First-principles data

Mg2(BO3)F (Pnma) was studied in r2SCAN, where its (∂Eg/∂T)_V at 300 K equals -0.94 meV/K, its band gap ZPR at fixed lattice parameters equals -1049 meV and its fixed-lattice el-ph ΔEg(300 K) including ZPR equals -1193 meV. beta-strontium carbodiimide was studied in r2SCAN, where its thermal-expansion term (dE_g/dT)_TE at 300 K equals -0.11 meV/K, its zero-point lattice expansion (ZPLE) contribution to the band gap ZPR equals -18 meV and its implicit (lattice dilation) shift of Eg at 300 K from its static-lattice value equals -40 meV.